When Tm2S3 (thulium(III) sulfide) (R-3c, rhombohedral) is calculated with r²SCAN, the average Bader charge of Tm is 2.01 e and the average Bader charge of S is -1.34 e.
When Ba2Pt4Ga3Ge (P-4m2, tetragonal) is calculated with r²SCAN, the average Bader charge of Ba is 1.31 e, the average Bader charge of Pt is -1.09 e, the average Bader charge of Ga is 0.50 e and the average Bader charge of Ge is 0.25 e.
When YSc7 (Immm) is calculated with r²SCAN, the yttrium 4d density of states at the Fermi energy per eV per yttrium atom is 0.92 and the scandium 3d density of states at the Fermi energy per eV per scandium atom is 0.74.
We ran r²SCAN on MnFe14Ge (Cmmm, orthorhombic) and found that its unsigned quadrupole coupling constant (QCC) of Ge is 8.04 MHz and its highest pure quadrupole resonance frequency of germanium is 1.34 MHz.
When CeB2O4Cl (P-1, triclinic) is calculated with r²SCAN+U, the O 2p electron count per atom (filled states) is 4.8, the occupied O 2p band center relative to the valence band maximum is -5.31 eV, the Cl 3p electron count per atom (filled states) is 5.5 and the occupied Cl 3p band center relative to the valence band maximum is -2.98 eV.
We ran r²SCAN on Y2ZrFe9 (R-3m) and found that its elastic tensor component C11 is 183 GPa, its elastic tensor component C12 is 73.7 GPa, its elastic tensor component C13 is 78.7 GPa, its elastic tensor component C33 is 224 GPa, its elastic tensor component C44 is 51.1 GPa and its elastic tensor component C14 is 3.9 GPa.
We ran r²SCAN on Sr2Pd4PtSb3 (P-4m2) and found that its electronic density of states at the Fermi level N(E_F) is 0.52 per eV per atom.
When NaSn2Sb2 (R-3m, rhombohedral) is calculated with r²SCAN+rVV10, the highest pure quadrupole resonance frequency of antimony is 26.2 MHz.
When WFeNi2 (I4/mmm, tetragonal) is calculated with r²SCAN, the abs(m_spin) on W (SOC) is 0.36 Bohr magnetons, the abs(m_spin) on Fe (SOC) is 2.52 Bohr magnetons and the spin contribution to the total magnetic moment with SOC is 1.76 μB per formula unit.
When Sc4Mg5Hf (P4/mmm, tetragonal) is calculated with r²SCAN, the volume-specific absorption cross-section σ_abs/V of a small sphere in H₂O (400–700 nm) is 21 μm²/μm³ and the volume-specific absorption cross-section σ_abs/V of a small sphere in H₂O (700–1350 nm) is 6.3 μm²/μm³.
We ran r²SCAN on KNpV2O8 (C2/m) and found that its CBM effective mass is 1.90 m_0.
When LaPrCu2O2S2 (P4mm, tetragonal) is calculated with r²SCAN, the energy spacing of the two uppermost valence bands is 0.00 eV.
We ran r²SCAN+rVV10 on Ba3Sr2CaS6 (C2/m, monoclinic) and found that its ratio of bulk modulus to shear modulus is 1.65, its longitudinal sound velocity is 4.86 km/s, its sound velocity v_T (shear mode) is 2.81 km/s, its average sound velocity is 3.12 km/s, its T_D is 302 K and its theoretical minimum κ_L is 0.62 W/m·K.
We ran r²SCAN on TaMo7 (Pmmm, orthorhombic) and found that its Im ε_inter at ħω = 0.5 eV is 32, its Im ε_inter at ħω = 0.75 eV is 25, its Im ε_inter at ħω = 1 eV is 27, its Im ε_inter at ħω = 1.25 eV is 31, its Im ε_inter at ħω = 1.5 eV is 32 and its Im ε_inter at ħω = 2 eV is 28.
We ran r²SCAN on Hf7Sb2As2 (Imm2, orthorhombic) and found that its plasma frequency is 2.91 eV, its r.m.s. Fermi speed is 3.23 ×10⁵ m/s, its interconnect figure of merit ρλ is 20.0 ×10⁻¹⁶ Ω m², its lowest Drude plasma frequency is 2.39 eV, its ω_p,max is 3.50 eV and its resistivity–mean free path product along the best axis is 14.2 ×10⁻¹⁶ Ω m².
When CsCaMnCl6 (C2, monoclinic) is calculated with r²SCAN+U+rVV10 shifted to the HSE06 gap, the calculated optical absorption onset relative to E_g is 0.05 eV, the direct absorption edge (α = 10 μm⁻¹) is 2.70 eV, the direct absorption coefficient at 589 nm is 2.3 per μm and the ideal PCE at 0.5 μm absorber thickness (direct transitions only) is 10.8 %.